Computed values

| Compound | Space group | System | Functional | Remark | Result |
|---|---|---|---|---|---|
| Sc3Rh2Pt | P4/mmm | - | AM05 | doubtful: it includes the strain energy of another functional's geometry | formation energy -1.05 eV per atom |
| Cd2SnSeS3 | P1, No. 1 | - | PET-OMAD-S (machine-learned potential) | - | bulk modulus 29 GPa |
| Zr3Rh2PdAlIn2 | Amm2, No. 38 | - | PBEsol | - | formation energy -0.75 eV per atom |
| CoNi | R-3m, No. 166 | Cu substituting for Co, Cu doping level: 25% | PBEsol | - | density of states within about 0.4 eV of the Fermi level 1.188 states/eV per atom; spin polarisation near the Fermi level -57.78 %; net spin moment of the cell 7.042 μB; largest spin moment on one atom 1.652 μB |